First-principles data

## Y2NS (space group R-3m)
r2SCAN results
ρ(300 K): 32 μΩ·cm

## CeThSi4 (space group P6/mmm)
PBEsol results
ρ(300 K): 17 μΩ·cm

## orthorhombic radium palladium germanide (RaPd₂Ge) (space group Pmmn, #59)
PBEsol results
ρ(300 K): 24 μΩ·cm

## Li2Pd3Ag (space group P-3m1)
r2SCAN results
ρ(300 K): 4 μΩ·cm

## cubic Sc-Tc-Pt compound Sc₂TcPt (space group Fm3̄m, #225)
PBEsol results
ρ(300 K): 6 μΩ·cm

## Rh2Sb (space group Fm-3m)
r2SCAN results
ρ(300 K): 5 μΩ·cm

## trigonal titanium hydride (Ti₆H) (space group P3̄1m, #162)
r2SCAN results
ρ(300 K): 116 μΩ·cm

## tetragonal Zr-Ag compound Zr₂Ag (space group I4/mmm, #139)
r2SCAN results
ρ(300 K): 27 μΩ·cm

## trigonal Li-Ru-Ir compound LiRu₂Ir (space group P3m1, #156)
r2SCAN results
ρ(300 K): 11 μΩ·cm

## YNi (space group Cmcm)
PBEsol results
ρ(300 K): 20 μΩ·cm

## tetragonal lanthanum ruthenium nitride (LaRuN₂) (space group P4/mmm, #123)
PBEsol results
ρ(300 K): 19 μΩ·cm

## trigonal ytterbium aluminum germanide (YbAl₂Ge₂) (space group P3̄m1, #164)
PBEsol results
ρ(300 K): 15 μΩ·cm

## rhombohedral Mg-Ni-Be compound Mg₂Ni₃Be (space group R3̄m, #166)
r2SCAN results
ρ(300 K): 11 μΩ·cm

## SrAl2SiP (space group P3m1)
PBEsol results
ρ(300 K): 31 μΩ·cm

## Heusler LuCu2In (space group Fm-3m)
r2SCAN results
ρ(300 K): 14 μΩ·cm

## NaCl-type ScBi
r2SCAN results
ρ(300 K): 20 μΩ·cm